DFT results

Task: estimate the r2SCAN result for a Zn atom (bonded to 4 O; 3.18 Å from the defect) at an O vacancy (charge 0; the missing O was bonded to 1 Ga and 2 Zn; nearest metals Ga at 1.5 Å, Zn at 1.5 Å, Zn at 1.8 Å, Ga at 3.1 Å and Zn at 3.2 Å) in non-crystalline Ga-Zn oxide of metal composition Ga:Zn = 1:5 (remark: such values missed their lab check; a learned potential made the glass).
Answer: ⁶⁷Zn C_Q 41.6 MHz and EFG tensor asymmetry 0.24